First-principles data

According to r²SCAN, CaNi2Al3 intermetallic (Cmcm) has a g(E_F) of 0.43 per eV per atom. According to r²SCAN+rVV10, LiLaBi intermetallic (P6_3/mmc) has a g(E_F) of 0.65 per eV per atom.